compound, space group, system, method, remark, result
B4F4H16P4, "P21/m, No. 11", -, r²SCAN+rVV10, -, calculated energy gap 5.90 eV
As2TeO8, P21/c, -, HSE06 hybrid DFT, -, calculated smallest valence-to-conduction band separation at the same k-point 3.38 eV
Se2Te, "C2, No. 5", -, DD-r²SCANH with spin-orbit coupling, -, calculated energy gap 0.93 eV
KP2PdRb, "Cmcm, No. 63", -, r²SCAN+rVV10, -, density 3.68 g cm⁻³; E_hull (compound itself excluded from the hull) -15 meV/atom; E_coh 3.30 eV per atom
MgWC2, R-3m, -, "r²SCAN, for the best-conducting or the mean polarisation", above a zero of ε1 at 0.70 eV that is too damped to count, energy ħω_pl of the lowest plasma resonance (highest-conductivity or mean polarisation) 21.62 eV
FKNbO2, "P4/mmm, No. 123", (102) slab, r2SCAN meta-GGA, -, γ_surf 0.81 J m⁻²
Sb5Te4, "P-3m1, No. 164", -, "r²SCAN+D4, from the optical spectrum", -, intraband plasma frequency 4.36 eV
K2NiP2, "Cmcm, No. 63", -, r2SCAN meta-GGA, -, high-frequency dielectric constant ε∞ (r2SCAN) 7.27
Co2NiSb3YZr2, "P3m1, No. 156", temperature: 300, HSE06 hybrid DFT, -, "κL along the highest-κL direction (BTE, HSE06, 300 K) 13.13 W/mK; κL,avg (300 K, isotopically pure, BTE, HSE06) 12.95 W/mK; four-phonon scattering rate normalized to the total rate for heat-carrying phonons at 300 K (BTE at the HSE06 level) 5.0 %; cutoff MFP giving half of the total lattice thermal conductivity at 300 K by the BTE with the HSE06 hybrid functional 37.1 nm; κL along a at 300 K (HSE06, BTE) 13.13 W/mK; phononic thermal conductivity κph parallel to the crystallographic b axis at 300 K from the BTE at the HSE06 level 13.13 W/mK"
Li2MgHg, Fm-3m, -, r2SCAN meta-GGA, -, 300 K resistivity of 8-nm-wide square nanowires calculated with the r²SCAN functional 20.3 uOhm cm; phonon-limited resistivity–density product at 300 K 58.8 μΩ cm g/cm³
Ga4NbO8, C2/m, -, r2SCAN meta-GGA, -, min. optical phonon freq. 100 cm⁻¹
AsLiTe2, "R-3, No. 148", -, r2SCAN meta-GGA, -, volume 30.3 Å^3/atom
Be3Te5, "P42/mmc, No. 131", -, r²SCAN+rVV10, -, formation energy from the elements -0.27 eV per atom
Bi2ILaTe4, "P3m1, No. 156", carriers: electrons, HSE06 hybrid DFT, -, HSE06 minimum same-k energy spacing from the lowest conduction band to the next near the conduction band minimum (up to 5 eV) 0.07 eV
N8Zr7, "Fm-3m, No. 225", -, r2SCAN meta-GGA, -, net magnetic moment μ 0.00 μB per atom
GaGe2SbTe6, "P1, No. 1", -, "AMSET without the carriers' screening of phonons (r²SCAN's bands fitted to HSE06's, with spin-orbit coupling)", -, "AMSET-predicted Seebeck coefficient α at nh = 10¹⁹ cm⁻³ and T = 600 K 378 uV/K; polar optical phonon scattering rate of holes in the pure crystal at 600 K 92.8 per ps; polar optical phonon (POP) fraction of intrinsic hole scattering at 600 K 88 %; σ (p = 10¹⁹ cm⁻³, 600 K, AMSET) 33 S/cm"
Ag2GeS3, Cmc21, -, DD-r²SCANH with spin-orbit coupling, -, DD-r2SCANH minimum direct gap minus fundamental gap 0.16 eV
CuGaLiMg, "F-43m, No. 216", -, DFT (PBEsol), -, calculated energy gap 0.00 eV
SbTe6Y3, "C2/m, No. 12", -, HSE06 hybrid DFT, -, calculated smallest valence-to-conduction band separation at the same k-point 1.99 eV; calculated Eg^SOC 1.48 eV
Al3As4Ga, "P-43m, No. 215", -, r2SCAN meta-GGA, -, Debye velocity vD 3.67 km s⁻¹; maximum speed of sound in any direction 6.11 km s⁻¹; slowest speed of sound in any crystal direction 2.76 km s⁻¹; polycrystalline specific acoustic impedance ρv_L 23.5 MRayl; Cahill minimum thermal conductivity κ_min at 300 K 0.77 W/mK
Cs2Cu2SiTe4, Ibam, -, HSE06 hybrid DFT, -, net magnetic moment μ 0.00 μB per atom
skutterudite iridium triphosphide, "Im-3, No. 204", -, HSE06 hybrid DFT, -, calculated smallest valence-to-conduction band separation at the same k-point 1.07 eV
Ag2BeGeTe4, I-4, temperature: 300, r²SCAN+rVV10, -, "LTC in the direction of easiest heat flow at 300 K from the phonon Boltzmann equation at the r2SCAN level 1.64 W/mK; mean κ_lat at 300 K with no phonon–isotope scattering (r2SCAN phonon BTE) 1.55 W/mK; four-phonon contribution to the total scattering rate of heat-carrying phonons at 300 K (BTE, r2SCAN) 24.9 %; Λ50 at 300 K (phonon BTE, r2SCAN) 38.5 nm; κ_lat along the a axis at 300 K from the phonon Boltzmann equation in r2SCAN 1.64 W/mK; lattice thermal conductivity along the b axis at 300 K (BTE, r2SCAN) 1.64 W/mK"
NiPtO3, R3c, "double counting: following, kelvin: 600", "r²SCAN+DMFT at 600 K, paramagnetic", -, paramagnetic DMFT band gap 1.7 eV; largest long-lived local moment along one axis in paramagnetic DMFT 1.86 μ_B; largest unscreened (instantaneous) local moment along one axis within DMFT 1.90 μ_B
Cs3K2P3Sn, "P21/c, No. 14", -, r²SCAN+rVV10, -, formation energy from the elements -0.51 eV per atom
GdNbO4 (gadolinium niobate), "C2/c, No. 15", (010) slab, r2SCAN meta-GGA, -, γ_surf 0.79 J m⁻²
BIr3Th, "Pm-3m, No. 221", (111) slab, r2SCAN meta-GGA, -, work function 3.99 eV
BNi5Si2, "I4/mcm, No. 140", -, r2SCAN meta-GGA, -, volume 10.0 Å^3/atom
RuZn5, "I4, No. 79", -, r2SCAN meta-GGA, -, volume 14.6 Å^3/atom
LuRuSi3, "I4mm, No. 107", -, r2SCAN meta-GGA, -, shear modulus G 49 GPa; E 130 GPa
orthorhombic CaVO3, Pnma, -, r²SCAN+U, without LO-TO splitting, maximum zone-center phonon frequency (no LO-TO splitting) 775 cm⁻¹
AlN2Sc, "Pna21, No. 33", -, HSEsol, -, net magnetic moment μ 0.00 μB per atom